With r²SCAN, we obtain for cubic ScZr₃O (Pm3̄m) a phonon cutoff energy of 55 meV. With r²SCAN, we obtain for HfZrC2 (R-3m) a phonon cutoff energy of 86 meV. With r²SCAN, we obtain for D019 YAl₃ (P6₃/mmc) a phonon cutoff energy of 41 meV. Calculations on monoclinic ordered NiGe₀.₇₅Si₀.₂₅ (P2₁/m) with GGA-PBEsol yield a phonon cutoff energy of 47 meV. Calculations on ZrZnGaAl (Pmmm) with r²SCAN yield a phonon cutoff energy of 41 meV. Calculations on orthorhombic ZrGe₂ (Cmcm) with r²SCAN yield a phonon cutoff energy of 32 meV. With r²SCAN, we obtain for rhombohedral Ca₂Pt₃Zn (R3̄m) a phonon cutoff energy of 31 meV. With r²SCAN, we obtain for orthorhombic Y₃Ag₂Al₉ (Immm) a phonon cutoff energy of 48 meV. With r²SCAN, we obtain for tetragonal MgRh₄Zn₂Ge (P4/mmm) a phonon cutoff energy of 41 meV. Calculations on tetragonal Sc₅Ru₄Pd (P4/mmm) with r²SCAN yield a phonon cutoff energy of 40 meV. Calculations on cubic Pd₃In (Pm3̄m) with r²SCAN yield a phonon cutoff energy of 26 meV. Calculations on Ba3Ga2Al3 (P63/mmc) with r²SCAN yield a phonon cutoff energy of 34 meV. Calculations on tetragonal Sc₃MgZn₄ (I4/mmm) with r²SCAN yield a phonon cutoff energy of 33 meV. With PBEsol with spin–orbit coupling, we obtain for tetragonal TiGeSb (P4/nmm) a phonon cutoff energy of 34 meV. With r²SCAN, we obtain for orthorhombic Rb₂Au₃ (Immm) a phonon cutoff energy of 18 meV. Calculations on AlB2-type BaGa₂ (P6/mmm) with r²SCAN yield a phonon cutoff energy of 25 meV.